Computed values

monoclinic HgMgTeSe (Cm, monoclinic) by r2SCANh (remark: doubtful: it includes the strain energy of another functional's geometry) → enthalpy of mixing ΔH_mix from the Cm end members MgHgSe2 and MgHgTe2 -8.639 meV/atom